Computed values

Q: What does DFT (r2SCAN) give for Sn2Zr3ScC2 (No. 156)?
A: The mean Bader basin volume (Sc) is 10.9 Å³, the mean Bader basin volume (Zr) is 14.2 Å³, the mean Bader basin volume (Sn) is 29.9 Å³ and the mean Bader basin volume (C) is 15.8 Å³.

Q: What does DFT (r2SCAN) give for Ta2Si2O12S (No. 9)?
A: The elastic constant (C11) is 198 GPa, the elastic constant (C12) is 92.3 GPa, the elastic constant (C13) is 64.5 GPa, the elastic constant (C22) is 194 GPa, the elastic constant (C23) is 62.2 GPa and the elastic constant (C33) is 62.9 GPa.

Task: estimate the r²SCAN+U result for PuMnMg2O6 (No. 146).
Answer: field gradient Vzz (Mn) 0.078 ×10²¹ V/m², field gradient's asymmetry (Mn) 0.00, quadrupole coupling size (Mn) 0.625 MHz and highest NQR line (Mn) 0.188 MHz

Q: What does DFT (r2SCAN) give for Co4ZrSc2Ge4 (No. 71)?
A: The resistivity times mean free path along worst axis is 40.4 ×10⁻¹⁶ Ω m².

Q: What does DFT (r2SCAN) give for La2Ni3ZnGa4 (P-4m2)?
A: The quadrupole coupling size (Zn) is 2.23 MHz and the highest NQR line (Zn) is 0.670 MHz.

Q: What does DFT (r2SCAN) give for GaNi8Zr3 (No. 160)?
A: The states at the Fermi level per eV per atom of its element (Zr 4d) is 0.54, the states at the Fermi level per eV per atom of its element (Ni 3d) is 0.57, the states at the Fermi level per eV per atom of its element (Ga 4s) is 0.066 and the states at the Fermi level per eV per atom of its element (Ga 4p) is 0.41.

Task: estimate the hybrid DFT (HSE06) result for BiAc2K3S6 (No. 12).
Answer: calculated band gap 3.81 eV

Q: What does DFT (r2SCAN) give for Zn3ZrSc5 (No. 193)?
A: The mean Bader basin volume (Sc) is 13.7 Å³, the mean Bader basin volume (Zr) is 21.8 Å³ and the mean Bader basin volume (Zn) is 30.9 Å³.